Calculations on Ta2WTeS5 in Cm with SG4 (remark: doubtful: it includes the strain energy of another functional's geometry) yield an energy of mixing ΔE_mix (reference states: Ta₂WTe₆ and Ta₂WS₆, both in space group C2/m) of -15.16 meV/atom.